ZrMoN2 [P63/mmc] by DFT (r2SCAN) -> atomic volume 10.9 Å³/atom
SrAuP [No. 194] by DFT (r2SCAN) -> mass density 7.54 g/cc, decomposition energy (negative if stable) -105 meV atom⁻¹, cohesion energy 3.91 eV/atom, electronic density of states at the Fermi level N(E_F) 0.04 per eV per atom
Ca7Mo4O19 [No. 12] by a calculation of effective masses (r²SCAN on HSE06's structure, without spin-orbit coupling) -> DOS effective mass of electrons m_de 2.13 m₀, valence-band DOS effective mass 6.77 m₀, average hole effective mass 5.21 m₀, smallest vertical gap to the next band up among states near the conduction band edge 0.01 eV, electron effective mass in the lightest direction 0.55 m₀, effective electron mass m_n* in the direction of largest mass 9.94 m₀
Ba2MnTe3 [No. 62] by DFT (r2SCAN) -> phonon MFP at 50% of cumulative κ_L at 300 K from the Boltzmann transport equation with r2SCAN 17.1 nm, Γ_4ph/Γ_total of heat-carrying phonons at 300 K (r2SCAN, BTE) 9.5 %, proportion of κ_lat remaining with grain-boundary scattering in 50 nm grains at 300 K (r²SCAN meta-GGA) 71.6 %
galaxite (MnAl2O4) by r²SCAN+U -> atomic volume 9.9 Å³/atom
AsTeSe3 [No. 11] by r²SCAN+rVV10 -> formation energy per atom 0.01 eV/atom
La2MgGeO6 [R-3] by hybrid DFT (HSE06) -> formation energy per atom -2.95 eV/atom
BeIn2O4 [No. 62] by DFT (r2SCAN) -> total magnetic moment per atom 0.00 μ_B/atom